{"formula": "ordered Cd0.25Zn0.75O", "sg": "#160", "xc": "HSE06", "lowest zone-center optical phonon frequency (negative if imaginary) [cm-1]": 46.90}
{"formula": "MgScCu2", "sg": "Fm-3m", "xc": "HSE06", "lowest zone-center optical phonon frequency (negative if imaginary) [cm-1]": 92.06}
{"formula": "AlNiMoTi", "sg": "#216", "xc": "HSE06", "lowest zone-center optical phonon frequency (negative if imaginary) [cm-1]": 187.6}
{"formula": "Al4S4TeSe", "sg": "Imm2", "xc": "r2SCAN", "lowest zone-center optical phonon frequency (negative if imaginary) [cm-1]": 59.86, "one-third of the trace of the high-frequency dielectric tensor": 4.674, "long-wavelength index of refraction (isotropic average)": 2.162}
{"formula": "MnP-type palladium monosilicide", "xc": "PBEsol", "lowest zone-center optical phonon frequency (negative if imaginary) [cm-1]": 94.40}
{"formula": "ordered GaTe0.25Se0.5S0.25", "sg": "#6", "xc": "r2SCAN+D3(BJ)", "remark": "doubtful", "lowest zone-center optical phonon frequency (negative if imaginary) [cm-1]": 56.88}
{"formula": "TiKFrCl6", "sg": "#216", "xc": "HSE06", "lowest zone-center optical phonon frequency (negative if imaginary) [cm-1]": 17.29}
{"formula": "VAuBeO4", "sg": "#82", "case": "lattice parameters set to BeAgVO4 values", "xc": "PBEsol", "lowest zone-center optical phonon frequency (negative if imaginary) [cm-1]": -78.25}
{"formula": "In2BiTe", "sg": "R-3m", "xc": "HSE06", "lowest zone-center optical phonon frequency (negative if imaginary) [cm-1]": 59.98}
{"formula": "Au2GeSSe2", "sg": "#36", "xc": "PBEsol", "lowest zone-center optical phonon frequency (negative if imaginary) [cm-1]": 26.88}
{"formula": "TeO3", "sg": "R-3c", "xc": "r2SCAN+D3(BJ)", "lowest zone-center optical phonon frequency (negative if imaginary) [cm-1]": 228.3, "one-third of the trace of the high-frequency dielectric tensor": 4.514, "long-wavelength index of refraction (isotropic average)": 2.125}
{"formula": "MnCr3Hf2", "sg": "#166", "case": "uniaxial strain ε = +1.2% along [11-20]", "xc": "HSE06", "lowest zone-center optical phonon frequency (negative if imaginary) [cm-1]": 159.7}
{"formula": "In4LaCa", "sg": "#44", "case": "uniaxial strain ε = -3% along [100]", "xc": "PET-MAD-S 1.6 (machine-learned potential)", "lowest zone-center optical phonon frequency (negative if imaginary) [cm-1]": 57.06}
{"formula": "CuAuY2", "sg": "#123", "xc": "PET-MAD-S 1.6 (machine-learned potential)", "lowest zone-center optical phonon frequency (negative if imaginary) [cm-1]": 38.96}
{"formula": "LiScI4", "sg": "P2/m", "xc": "optB88-vdW", "lowest zone-center optical phonon frequency (negative if imaginary) [cm-1]": 50.45}
{"formula": "ordered Rb0.5Li0.5Br", "sg": "#71", "xc": "vdW-DF2", "lowest zone-center optical phonon frequency (negative if imaginary) [cm-1]": 28.56}
{"formula": "Ba2ZrSnO6", "sg": "P4/mmm", "xc": "PBEsol", "lowest zone-center optical phonon frequency (negative if imaginary) [cm-1]": 83.46, "one-third of the trace of the high-frequency dielectric tensor": 4.769, "long-wavelength index of refraction (isotropic average)": 2.184, "refractive index difference ne − no": 0.005}
{"formula": "PdPtRhSc", "sg": "#47", "xc": "PBEsol", "lowest zone-center optical phonon frequency (negative if imaginary) [cm-1]": 129.5, "electron-phonon coupling strength λ": 0.370, "mean free path le of conduction electrons at 300 K [nm]": 5.566}
{"formula": "Al3In3NP5", "sg": "#156", "xc": "N12", "lowest zone-center optical phonon frequency (negative if imaginary) [cm-1]": 40.19}
{"formula": "ZnAg2SiS4", "sg": "#82", "xc": "PET-OMat-S (machine-learned potential)", "lowest zone-center optical phonon frequency (negative if imaginary) [cm-1]": 34.30}
{"formula": "Au4Nb", "sg": "#87", "case": "uniaxial ε_[001] = -2.4%, ε⊥ = 0", "xc": "PBEsol", "lowest zone-center optical phonon frequency (negative if imaginary) [cm-1]": 87.27}
{"formula": "SnSi7", "sg": "Pmm2", "case": "at 1.5 GPa", "xc": "PBEsol", "lowest zone-center optical phonon frequency (negative if imaginary) [cm-1]": 70.38, "κl,avg (300 K) [W/(m·K)]": 34.19, "orientation-averaged phonon thermal conductivity at 300 K for isotopically pure material [W/(m·K)]": 36.53}
{"formula": "Mg2C3", "sg": "Pnnm", "case": "-2.4% biaxial strain in the (001) plane", "xc": "PBEsol", "lowest zone-center optical phonon frequency (negative if imaginary) [cm-1]": 97.47, "one-third of the trace of the high-frequency dielectric tensor": 5.631, "long-wavelength index of refraction (isotropic average)": 2.373}
{"formula": "Ga2TaTi3C2", "sg": "#156", "xc": "PBEsol", "lowest zone-center optical phonon frequency (negative if imaginary) [cm-1]": 81.25, "basal-plane resistivity due to electron-phonon scattering at 300 K [μΩ-cm]": 23.51, "e-ph resistivity at 300 K (I ∥ c) [μΩ-cm]": 49.26, "electron-phonon coupling strength λ": 0.366, "mean free path le of conduction electrons at 300 K [nm]": 8.822}
{"formula": "Au5Mn", "sg": "#189", "case": "[0001], [1-100] shear strain component = +4.5%", "xc": "PBEsol", "lowest zone-center optical phonon frequency (negative if imaginary) [cm-1]": 50.05}
{"formula": "Ti2WAl", "sg": "P4/mmm", "xc": "PET-OMat-S (machine-learned potential)", "lowest zone-center optical phonon frequency (negative if imaginary) [cm-1]": 184.3}
{"formula": "ordered Si0.1Ge0.9", "sg": "#119", "case": "uniaxial strain ε = +0.8% along [110]", "xc": "PET-OMAD-S (machine-learned potential)", "lowest zone-center optical phonon frequency (negative if imaginary) [cm-1]": 60.08}
{"formula": "MgRh2Ca2", "sg": "#71", "xc": "PET-OMAD-S (machine-learned potential)", "lowest zone-center optical phonon frequency (negative if imaginary) [cm-1]": 76.87}
{"formula": "ordered InP0.25As0.25Sb0.5", "sg": "#25", "xc": "PET-OMat-S+D3(BJ) (machine-learned potential)", "lowest zone-center optical phonon frequency (negative if imaginary) [cm-1]": 31.61}
{"formula": "Na2LiTaS4", "sg": "P-42m", "case": "+2% uniaxial strain along [100], other dimensions held", "xc": "HSE06", "lowest zone-center optical phonon frequency (negative if imaginary) [cm-1]": 50.73}
{"formula": "rhombohedral tetraaluminium tricarbide", "case": "uniaxial strain ε = -2.4% along [11-20]", "xc": "r2SCAN", "lowest zone-center optical phonon frequency (negative if imaginary) [cm-1]": 176.0, "κl,avg (300 K) [W/(m·K)]": 30.37, "κL (⊥ c, 300 K) [W/(m·K)]": 31.79, "c-axis phonon thermal conductivity κph at T = 300 K [W/(m·K)]": 27.53, "orientation-averaged phonon thermal conductivity at 300 K for isotopically pure material [W/(m·K)]": 30.43}
{"formula": "LaFBr2", "sg": "P63/mmc", "case": "+1.5% uniaxial strain along [11-20]", "xc": "PET-MAD-S 1.6+D3(BJ) (machine-learned potential)", "lowest zone-center optical phonon frequency (negative if imaginary) [cm-1]": 19.31}